Simulation summary

compound; symmetry; case; theory; volume [Å³/atom]
Hf5Ir; Cmmm, no. 65; at 4 GPa; PET-OMAD-S (machine-learned potential); 19